## D03 Fe3Ga [Fm-3m], W substituting for Fe (next to 4 Fe and 4 Ga), 1 in 24
SOGGA11 results
electronic density of states near the Fermi level (within about 0.4 eV): 1.086 states/eV per atom
spin polarization around the Fermi energy: -9.24 %
net spin magnetic moment per cell: 41.3 μB
maximum atom-resolved spin moment: 2.303 μB

## FePd2Ni [P2/m], neutral Ni-on-Pd antisite (next to 2 Fe, 4 Ni and 6 Pd), 32-atom cell
PBEsol results
electronic density of states near the Fermi level (within about 0.4 eV): 1.038 states/eV per atom
spin polarization around the Fermi energy: -61.41 %
net spin magnetic moment per cell: 34.27 μB
maximum atom-resolved spin moment: 3.017 μB

## 6R-TaSe2 [R3m], Si substituting for Se (site 3 of 4), 1 in 16
HSE06+D3(BJ) results
electronic density of states near the Fermi level (within about 0.4 eV): 0.389 states/eV per atom

## SnW3S7Se [P3m1], S-site As (site 7 of 7), 1-in-21 replacement
rev-vdW-DF2 results
electronic density of states near the Fermi level (within about 0.4 eV): 0.178 states/eV per atom

## SnPtSc2 [P2_1/m], neutral antisite Pt on the Sn sublattice, calculated in a cell of 32 atoms
r2SCAN results
electronic density of states near the Fermi level (within about 0.4 eV): 0.423 states/eV per atom

## In3RhCa2 [P6_3/mmc]
GAM results
electronic density of states near the Fermi level (within about 0.4 eV): 0.557 states/eV per atom

## HfWMo2Si8 [Cmmm], neutral Si vacancy (next to 2 Hf, 1 Mo, 9 Si and 2 W), 24-atom cell
BLYP results
remark: doubtful: a label or description may not fit the structure that was computed
electronic density of states near the Fermi level (within about 0.4 eV): 0.379 states/eV per atom

## Au2Pd5V [I4/mmm], neutral interstitial H, calculated in a cell of 32 atoms
HSE12s results
remark: doubtful: the cells may be in different spin or electronic states, so their differences needn't come from the stated change
electronic density of states near the Fermi level (within about 0.4 eV): 0.276 states/eV per atom

## Mo2NbTaP4 [P3m1]
PBEsol+SOC results
electronic density of states near the Fermi level (within about 0.4 eV): 0.411 states/eV per atom

## IrPtBaGe2 [I-4m2], neutral Ba vacancy, calculated in a cell of 25 atoms
r²SCAN+SOC results
electronic density of states near the Fermi level (within about 0.4 eV): 0.304 states/eV per atom

## Ag2NiCo5 [Cm], Ag-site Pt (next to 2 Ag and 11 Co), 1-in-6 replacement
PBEsol results
electronic density of states near the Fermi level (within about 0.4 eV): 1.056 states/eV per atom
spin polarization around the Fermi energy: -66.85 %
net spin magnetic moment per cell: 27.09 μB
maximum atom-resolved spin moment: 1.730 μB

## SbTe5 [P2/m], Sb-site Sn, 1-in-4 replacement
optB88-vdW results
electronic density of states near the Fermi level (within about 0.4 eV): 0.456 states/eV per atom

## NbTi2CN2 [I4mm], neutral Ti vacancy (next to 1 C and 5 N), calculated in a cell of 54 atoms
HSE06 results
electronic density of states near the Fermi level (within about 0.4 eV): 0.260 states/eV per atom

## Cu4AgLa2Ge3 [P-4m2], neutral antisite Ge on the Cu sublattice (site 2 of 3), calculated in a cell of 30 atoms
r2SCAN results
electronic density of states near the Fermi level (within about 0.4 eV): 0.405 states/eV per atom

## RhV7 [Im-3m], neutral antisite vanadium on the Rh sublattice, calculated in a cell of 32 atoms
r2SCAN results
electronic density of states near the Fermi level (within about 0.4 eV): 1.271 states/eV per atom

## TaMn2Si [Fm-3m], Zn substituting for Si, 1 in 8
PBEsol results
electronic density of states near the Fermi level (within about 0.4 eV): 0.824 states/eV per atom
spin polarization around the Fermi energy: -51.42 %
net spin magnetic moment per cell: 9.681 μB
maximum atom-resolved spin moment: 0.730 μB